Simulation summary

near-interface O vacancy in Al2O3/4H-SiC(0001), 0.5 Å into the amorphous Al2O3 from interface 2, the C face, (000-1), of 4H-SiC against Al2O3, at a site bonded to 1 Al + 1 C | HSE06 (remark: one site in one model; this method missed its lab check) | isotropic C-13 hyperfine parameter of the atom with the largest spin population, charge +1: 87.4 MHz